Ra2CeRuO6 (Fm-3m), (111) surface, on: cation; r2SCAN; adsorption energy E_ads of CO on a surface metal or metalloid cation: -2.27 eV
Cu4WO5 (I-4), (100) surface, on: cation; r2SCAN+U+rVV10; adsorption energy E_ads of CO on a surface metal or metalloid cation: -1.52 eV; adsorption energy E_ads of H2O on a surface metal or metalloid cation: -0.70 eV; CO adsorption energy minus H2O adsorption energy on a metal/metalloid cation: -0.82 eV
Mo17O24 (R-3), (0001) surface, on: cation, u: Mo 1.5; r2SCAN+U with 1.5 eV on Mo; adsorption energy E_ads of CO on a surface metal or metalloid cation: -1.76 eV; adsorption energy E_ads of H2O on a surface metal or metalloid cation: -1.55 eV; CO adsorption energy minus H2O adsorption energy on a metal/metalloid cation: -0.22 eV
Na2Mo4O13 (010) surface (P-1, No. 2), on: cation; r2SCAN; adsorption energy E_ads of CO on a surface metal or metalloid cation: -0.23 eV; adsorption energy E_ads of H2O on a surface metal or metalloid cation: -0.79 eV; CO adsorption energy minus H2O adsorption energy on a metal/metalloid cation: 0.55 eV